{"formula": "triclinic C2F6O3", "sg": "P-1", "case": "4.5 GPa", "xc": "r2SCAN+D3(BJ)", "lowest optical phonon frequency at Γ (imaginary shown as negative) [cm-1]": 57.09}